fluorinated monoclinic HfO2(-111) surface with 18.3 F atoms per nm², one impact of a neutral 75 eV Ar atom, vertical incidence, aimed 0.1 Å from the highest Hf, line passing 0.54 Å from an F at z = +1.8 Å and 0.10 Å from an Hf at z = 0 (z up from the top), slab 0 K, depth below the host's top atom, negative above | r2SCAN molecular dynamics (remark: one trajectory, not a mean) | nearest-neighbor distance d_NN of the projectile at 0.7 fs 3.22 Å | nearest-neighbor distance d_NN of the projectile at 4.1 fs 2.58 Å | nearest-neighbor distance d_NN of the projectile at 7.5 fs 1.96 Å | nearest-neighbor distance d_NN of the projectile at 11.1 fs 1.42 Å | nearest-neighbor distance d_NN of the projectile at 13.5 fs 1.24 Å | nearest-neighbor distance d_NN of the projectile at 15.3 fs 1.27 Å
an extra Ni atom in amorphous MgSiO3, charge +2, Fermi level at mid-gap, mean over cells' lowest sites | PBEsol on r2SCAN geometries (remark: not checked against measurements; a learned potential made the glass; the glass settled further in some cells) | heat of solution relative to bulk Ni 2.57 eV | dissolution energy with respect to a free Ni atom -2.89 eV